| Compound | System | Theory | Remark | Result |
|---|---|---|---|---|
| free-standing (101) slab of tetragonal (P42/nmc) HfO2 with 10 cation layers | indexed on a 3.6 × 3.6 × 5.2 Å cell, bare | one-shot HSE06 on r2SCAN+rVV10 orbitals and geometries | not checked against measurements | surface energy γ (mean of both faces) 1.20 J m⁻²; relative energy with the bulk monoclinic (P21/c) phase set to zero 322.4 meV per cation; polymorph energy of the bulk from which the slab was cut, measured from the monoclinic (P21/c) bulk 155.5 meV per cation |
| free-standing (101) slab of polar orthorhombic (Pca21) ZrO2 with 8 cation layers | polar axis c, with 1 × (O replaced by N on the positive face and O replaced by F on the negative face) per 37 Å² cell | HSE06 on r2SCAN+rVV10 geometries | not checked against measurements | surface energy γ (mean of both faces, relative to the crystal and free HF and NH3 and H2O at 0 K) 1.65 J m⁻²; energy relative to the bulk monoclinic (P21/c) phase and free HF and NH3 and H2O at 0 K 541.2 meV per cation; polymorph energy of the bulk from which the slab was cut, measured from the monoclinic (P21/c) bulk 62.7 meV per cation; energy change from the bare film (per pair of charges put on the faces, taking up HF and NH3 and giving off H2O, negative if favorable) -0.574 eV; vacuum-level shift on going from the negatively to the positively polarised face -0.90 eV; change in ionization potential relative to the bare film (from the bulk VBM, averaged over both surfaces) 0.17 eV |